Calculated properties

## V$_{4}$Rh (I4/m, no. 87), at the lattice parameters of Ta$_{4}$Rh
r2SCAN+SOC results
calculated band gap: 0.00 eV

## In$_{2}$CdF$_{4}$ (I4/mmm, no. 139), biaxially strained by +3.6% in the (001) plane, cell otherwise fixed
DFT (LDA) results
calculated band gap: 1.23 eV